the gas-phase reaction WCp2H2 + HF → WCpH2F + CpH was studied in CCSD(T)//PBE0-D3(BJ) (remark: not checked against measurements), where its 298 K reaction enthalpy equals 132.5 kJ/mol.